At the r²SCAN level, KBiZr₂O₆ (Amm2, orthorhombic) (remark: doubtful: it includes the strain energy of another functional's geometry) shows a formation enthalpy of -2.9 eV atom⁻¹.